First-principles data

At the r2SCAN+rVV10 level, PuAc3K3Se8 (R-3m) shows a nearest neighbours (Pu–Se) of 2.86 Å, a nearest neighbours (Ac–Se) of 3.10 Å and a nearest neighbours (K–Se) of 3.33 Å.
According to r2SCAN+U+rVV10, CoCs2Br4Cl2 (Immm) has a reflectance (450 nm) of 18 %, a reflectance (550 nm) of 9 %, a reflectance (633 nm) of 5 % and a reflectance (650 nm) of 5 %.